{"compound": "germanium dangling bond with two Si back-bonds and one Ge back-bond near the SiO2/Si0.5Ge0.5(001) interface, Si0.5Ge0.5 relaxed", "system": "0.5 Å into the Si0.5Ge0.5 from interface 2, total charge 0, reaction: Ge-H + NH3 → Ge-NH2 + H2", "method": "r²SCAN", "remark": "one path at one site in one model; an end point may not be fully relaxed; the path dips below its start; not checked against measurements", "forward barrier height [eV]": 1.44, "reaction energy [eV]": 1.19}
{"compound": "Ga dangling bond back-bonded to three N atoms near the interface of SiO2 on the polar faces of GaN", "system": "0.7 Å into the GaN from interface 1, the Ga face, (0001), of GaN against SiO2, total charge 0, reaction: among the atoms of Ga-H + HCl, a step that breaks Ga-H and O-H and forms Ga-Cl and H-H", "method": "HSE06", "remark": "one path at one site in one model; a more direct path may be much lower; not checked against measurements", "forward barrier height [eV]": 0.45, "reverse energy barrier [eV]": 0.54}
{"compound": "SiO2 on a Si(001) substrate", "system": "Si dangling bond (backed by three Si, a centre of the Pb family) near the interface, 0.9 Å into the Si from interface 1, total charge 0, reaction: Si-H + H2O → Si-OH + H2", "method": "r²SCAN", "remark": "one path at one site in one model; the reactants have a lower arrangement; not checked against measurements", "forward barrier height [eV]": 1.29, "reaction energy [eV]": -0.68}